r²SCAN predicts that YGa2AlN4 (space group #156) has an electron effective mass of 0.24 m0.
r²SCAN gives thortveitite-type Mg2As2O7 (space group C2/m) (+2% uniaxial strain along [100], other dimensions held) an electron effective mass of 0.41 m0.
PBE+D3(BJ) gives Mo2S3Te (space group #44) (ε_[100] = -0.8%, uniaxial) (remark: doubtful: the gap is so narrow that the bands may be inverted) an electron effective mass of 0.65 m0.
r²SCAN gives ZrSi7C8 (space group #6) an electron effective mass of 0.46 m0.
PBEsol gives SnSiO4 (space group #3) ((100)-plane biaxial strain: +2.4%) an electron effective mass of 0.48 m0.
RPBE predicts that SnC2O6 (space group #21) has an electron effective mass of 0.60 m0.
GFN1-xTB (tight binding) gives Mo4SSe7 (space group #8) (+1.6% uniaxial deformation along [010], cell otherwise fixed) (remark: doubtful: it relaxed to a cell whose proportions differ from the given one's by over 8%) an electron effective mass of 0.98 m0.
PBEsol predicts that ScInAl2N4 (space group #74) (Imma ordering, 62% unlike pairs) has an electron effective mass of 0.31 m0.